Simulation summary

W2Ru5Ni (Amm2)
functional: DFT (r2SCAN)
average volume per atom: 13.7 Å³ per atom